formula; symmetry; system; theory; mean outward relaxation of the nearest neighbours around the defect [angstrom]; maximum host-atom displacement [angstrom]
Ag2Zn7; P-31m, trigonal; neutral Ag vacancy (VAg), 27-atom cell; GGA-PBEsol; -0.060; 0.109